- Mg2HgS2Te in Cm: WC (remark: doubtful) orientationally averaged effective hole mass (harmonic average) 0.367 m_e
- AgBC₄PN₃ in R3m, uniaxial [11-20] strain of +2.4%, laterally clamped: r²SCAN+D3(BJ) (remark: doubtful) orientationally averaged effective hole mass (harmonic average) 2.386 m_e
- C₁₀H₁₂N₄O₅S in P1: PBEsol+D3 (remark: doubtful) orientationally averaged effective hole mass (harmonic average) 4.320 m_e
- BeMg₂Te₂Se in Cm: DFT-PBEsol orientationally averaged effective hole mass (harmonic average) 0.447 m_e, G_Hill 15.31 GPa, Young's modulus (Voigt–Reuss–Hill average) 41.18 GPa, Hill-averaged Poisson ratio 0.345, longitudinal sound speed in the polycrystalline material 4.017 km/s
- Sn₃P₄ in P-43m, +1.6% (111) biaxial strain, out-of-plane dimension fixed: DFT-PBEsol orientationally averaged effective hole mass (harmonic average) 0.392 m_e, median optical excitation energy 3.041 eV, energy difference ΔE with respect to the unstrained lattice 3.813 meV atom⁻¹, average of the two in-plane principal stresses (tension taken as positive) 1.681 GPa
- C₃H₉ClSi in P2₁/m: TM (remark: doubtful) orientationally averaged effective hole mass (harmonic average) 2.160 m_e
- cadmium selenide in R3m: DFT-PBEsol orientationally averaged effective hole mass (harmonic average) 0.144 m_e, G_Hill 15.05 GPa, Young's modulus (Voigt–Reuss–Hill average) 41.19 GPa, C11 74.00 GPa, C12 44.62 GPa [expt.: CdSe (P63mc): hole mass = 0.6 m_e (density-of-states), shear modulus = 15.3 GPa, Young's modulus = 50 GPa]
- Zn2SeS in P-4m2: PBEsol+U+D4 orientationally averaged effective hole mass (harmonic average) 0.313 m_e